Simulation summary

With rVV10, we obtain for the neutral point defect O_{i} in CaSnBr4 [C2/m] (36-atom cell, μ_i = μ_i(pure element)) an E_f of -0.06 eV. Calculations on the neutral point defect V_{Ga} (site 4 of 6) in InGa6AlP8 [P1] (32-atom cell, μ_i = μ_i(pure element)) with SCAN+rVV10 (remark: doubtful: it includes the strain energy of another functional's geometry) yield an E_f of 3.02 eV. Calculations on the neutral point defect V_{La} in LaIrIn4 [Pmma] (24-atom cell, μ_i = μ_i(pure element)) with optB88-vdW (remark: doubtful: it includes the strain energy of another functional's geometry) yield an E_f of 2.39 eV. With PET-OMAD-S (machine-learned potential), we obtain for the (110) surface of Ge2STe [P21/m] (13.1 Å film) a γ_surf of 0.31 J m⁻². With HSE, we obtain for the (100) MgY2Ga2 surface [P4/mbm] (3.7-Å-thick slab) an electronic DOS in a window of about ±0.2 eV centered on the Fermi energy of 0.863 states/eV per atom. Calculations on the (001) BaAgF5 surface [P-1] (7.6-Å-thick slab) with HISS yield a computed smallest direct gap of 4.384 eV. Calculations on the neutral point defect V_{Ge} in Li2CdGe [Fm-3m] (simulation box of 32 atoms) with r²SCAN yield an average outward relaxation of the first-neighbor shell around the defect of 0.005 Å and a maximum atomic displacement in the host lattice of 0.082 Å. Calculations on the point defect Bi_{Pt} (site 4 of 4) in a sheet of Pt4S3Se5 (25% Bi substitution) with HSE (remark: doubtful: a missing or small moment may come from starting with too little spin, or none) yield a work function φ of 5.42 eV. Calculations on In2Al2PAs3 [Cmm2] with rSCAN yield a heat of formation of -0.52 eV atom⁻¹. Calculations on infinite-layer CaCuO2 with rev-vdW-DF2 yield an electronic DOS in a window of about ±0.4 eV centered on the Fermi energy of 0.173 states/eV per atom. Calculations on the (111) Ni2As surface [Fm-3m] (12.5-Å-thick slab) with r²SCAN yield a γ_surf of 0.97 J m⁻². Calculations on the (100) Sc2Se2Te surface [Immm] (7.8-Å-thick slab) with HSE yield a computed energy gap of 1.60 eV. Calculations on the point defect Sb_{Se} (site 1 of 4) in Zn3SSe2 [Cm] (substituted fraction x = 1/12) with HSE yield a ΔE_sub of 3.17 eV. Calculations on the point defect In_{Mo} in Chevrel-phase Mo3S4 (substituted fraction x = 1/12) with BLYP yield a computed highest occupied to lowest unoccupied eigenvalue gap of 0.000 eV. Calculations on the point defect Pt_{V} in scheelite ScVO4 (substituted fraction x = 1/4) with r²SCAN+rVV10 yield a total magnetization of the cell of 1 μ_B and a maximum local spin moment of 0.351 μ_B. Calculations on Co3Si [Pm-3m] with HSE yield an electronic DOS in a window of about ±0.4 eV centered on the Fermi energy of 0.254 states/eV per atom, a DOS spin polarization near E_F of -4.75 % and a maximum local spin moment of 1.750 μ_B.